cubic PtNiSi [F-43m, no. 216], under 2.5 GPa by DFT (PBEsol) → lowest optical-branch frequency at the BZ center (negative for an imaginary mode) 197.6 cm⁻¹
cubic Sc6Ni7Ga16 [Fm-3m, no. 225] by DFT (PBE) → formation enthalpy -0.5 eV per atom